As measured, AlPO4 (phase not stated) has a density of 2566 kg/m³, or 2.566 g/cm³ (298 K). Calculations on aluminum phosphate [P21, no. 4] with GGA-PBEsol yield a density of 2.122 g/cm³, an average nearest-neighbor distance of 1.563 Å, a lattice constant a of 5.063 Å, a lattice parameter b of 8.437 Å, a cell length c of 5.133 Å and an angle β between the conventional lattice vectors a and c of 119.5 °.
Calculations on rhenium nickel silicide (ReNi2Si) [Fm-3m, no. 225] (on the lattice of MnNi2Si) with GGA-PBEsol yield a D(E) averaged from about 0.2 eV below to about 0.2 eV above E_F of 1.131 states/eV per atom and a ⟨v_F⟩ of 2.686 10⁵ m/s.
With GGA-PBEsol, we obtain for InB3P4 [P-43m] a minimum optical phonon frequency ω_min at the Γ point (imaginary modes negative) of 127.4 1/cm.
Calculations on ordered Cd0.5Zn0.5Se0.5Te0.5 [Pmm2, no. 25] (+1% biaxial strain in the (001) plane) with Stillinger-Weber (force field) yield a minimum optical phonon frequency ω_min at the Γ point (imaginary modes negative) of 96.91 1/cm.
Calculations on HfSnSSe3 [P3m1] (+2% biaxial strain in the (0001) plane) with PBE0 yield a theoretical energy gap of 1.9 eV.
Calculations on chromium manganese telluride (CrMn2Te3) [C2/m, no. 12] with WC yield a D(E) averaged from about 0.4 eV below to about 0.4 eV above E_F of 1.022 states/eV per atom, a spin polarisation near the Fermi level of -4.36 % and a largest atomic spin magnetic moment of 3.732 Bohr magnetons.
Calculations on the W-Re compound W3Re [Immm, no. 71] (+1.5% uniaxial strain along [001]) with GGA-PBEsol yield a lattice constant a of 3.124 Å, a lattice parameter b of 4.419 Å, a cell length c of 9.009 Å, a density of 19.70 g/cm³, an average nearest-neighbor distance of 2.706 Å and a minimum first-shell coordination distance d_min of Re of 2.706 Å.
With GGA-PBE, we obtain for RuIr2VO8 [Cmm2] (on the lattice of RuIr2NbO8) a magnetic moment of 0.1 Bohr magnetons per atom.